Calculated properties

Crystal & Space group & Case & Functional & Remark & Result \\
\hline
ordered TiPtSi$_{0.5}$Ge$_{0.5}$ & P$\bar{4}$m2, #115 & 1/1 superlattice & LDA & - & hole mass (harmonic mean over directions) 0.704 m_e \\
chalcopyrite magnesium germanium diarsenide & - & - & GLLB-SC & - & hole mass (harmonic mean over directions) 0.204 m_e \\
CsRbAu2Te2 & Pmm2 & 1 + 1 superlattice & LDA & doubtful & hole mass (harmonic mean over directions) 0.340 m_e \\
HCdOBr & P6$_3$mc, #186 & - & PBE & - & hole mass (harmonic mean over directions) 1.087 m_e \\
ordered In$_{0.25}$Ga$_{0.25}$Al$_{0.5}$P & Pm, #6 & 3/3 superlattice & PBEsol & - & hole mass (harmonic mean over directions) 0.358 m_e \\
wurtzite aluminum monophosphide & - & - & PBE & - & hole mass (harmonic mean over directions) 0.439 m_e \\
hafnium(IV) chloride (HfCl$_4$) & P2/c, #13 & - & PBE+D3(BJ) & doubtful & hole mass (harmonic mean over directions) 1.781 m_e \\
Zn3Cd3S2Se2Te2 & Pc & 2 + 2 superlattice & vdW-DF-cx & - & hole mass (harmonic mean over directions) 0.211 m_e \\
ScGaInN$_3$ & Pm, #6 & 1/1 superlattice & PBEsol & doubtful & hole mass (harmonic mean over directions) 0.749 m_e \\
germanium carbide (GeC) & P$\bar{6}$m2, #187 & - & LDA & doubtful & hole mass (harmonic mean over directions) 0.491 m_e \\
ordered Sc$_{0.25}$In$_{0.5}$Ga$_{0.25}$N & R$\bar{3}$m, #166 & - & PBEsol & - & hole mass (harmonic mean over directions) 0.442 m_e \\
ordered Zn$_{0.5}$Hg$_{0.5}$HfO$_3$ & R$\bar{3}$, #148 & 2/2 superlattice & PBEsol & - & hole mass (harmonic mean over directions) 2.144 m_e \\
Mg$_3$Zn$_3$S$_4$Se$_2$ & R3, #146 & 2/2 superlattice & PBEsol & - & hole mass (harmonic mean over directions) 0.447 m_e \\
ordered CsMg$_{0.5}$Cd$_{0.5}$Br$_3$ & P$\bar{6}$m2, #187 & 2/2 superlattice & vdW-DF-cx & doubtful & hole mass (harmonic mean over directions) 1.387 m_e \\
OsAsP & P2/m, #10 & 1/1 superlattice & PBEsol & - & hole mass (harmonic mean over directions) 0.303 m_e; highest zone-centre vibration of the computed cell 473.8 cm⁻¹ \\
TaN & I41md & - & LDA & - & hole mass (harmonic mean over directions) 0.170 m_e \\
ordered Cd$_{0.75}$Zn$_{0.25}$S$_{0.5}$Se$_{0.5}$ & Pm, #6 & - & WC & - & hole mass (harmonic mean over directions) 0.236 m_e \\
ZrSnSe2S2 & P3m1 & 2 + 2 superlattice & LDA & - & hole mass (harmonic mean over directions) 0.297 m_e \\
strontium magnesium tetrafluoride (SrMgF$_4$) & P4/mmm, #123 & - & LDA & - & hole mass (harmonic mean over directions) 2.025 m_e \\
AlGaPAs & R3m & - & PBE & - & hole mass (harmonic mean over directions) 0.212 m_e \\
Sr$_2$Ca$_2$As$_2$O & I4/mmm, #139 & 1/1 superlattice & r2SCAN & - & hole mass (harmonic mean over directions) 0.479 m_e \\
ordered In$_{0.5}$Ga$_{0.5}$Se & Pmn2$_1$, #31 & - & PBEsol & - & hole mass (harmonic mean over directions) 0.447 m_e \\
bismuth scandium oxide (BiScO$_3$) & R3m, #160 & - & r2SCAN & - & hole mass (harmonic mean over directions) 1.652 m_e \\
ordered WS$_{1.5}$Se$_{0.5}$ & P3m1, #156 & - & GLLB-SC & - & hole mass (harmonic mean over directions) 0.695 m_e \\
NaBiSe$_2$ & P3m1, #156 & - & r2SCAN & - & hole mass (harmonic mean over directions) 0.287 m_e \\
β-tellurium(VI) oxide & - & - & PBEsol & - & hole mass (harmonic mean over directions) 2.542 m_e \\
anti-K2NiF4-type Ca$_4$As$_2$O & - & - & PBEsol & - & hole mass (harmonic mean over directions) 0.323 m_e \\
ordered Mg$_{0.5}$Zn$_{0.25}$Cd$_{0.25}$Te & P$\bar{4}$m2, #115 & 3/3 superlattice & mBJ & - & hole mass (harmonic mean over directions) 0.552 m_e \\
LaScAl$_2$O$_6$ & P4/mmm, #123 & 2/2 superlattice & r2SCAN & - & hole mass (harmonic mean over directions) 1.875 m_e \\
ordered W$_{0.5}$Mo$_{0.5}$SeS & P3m1, #156 & 4/4 superlattice & GFN1-xTB (tight binding) & - & hole mass (harmonic mean over directions) 0.931 m_e \\
Zn2AlInP2S2 & R3m & 1 + 1 superlattice & BLYP & - & hole mass (harmonic mean over directions) 0.273 m_e \\
K2SnGeSb2 & P3m1 & 1 + 1 superlattice & LDA & doubtful: the gap is so narrow that the bands may be inverted & hole mass (harmonic mean over directions) 0.228 m_e \\